{"compound": "non-crystalline HfF4", "system": "reaction Hf(NMe2)* + F* + Ga(NMe2)3(g) → Hf(NMe2)2* + GaF(NMe2)2(g) at a top Hf atom (originally bonded to 6 F), 1.39 nm² surface cell", "method": "HSE06-D3(BJ)//r2SCAN+rVV10", "remark": "not checked against measurements; one site of one small amorphous model", "ligand uptake energy (negative = exothermic) [eV]": 0.42}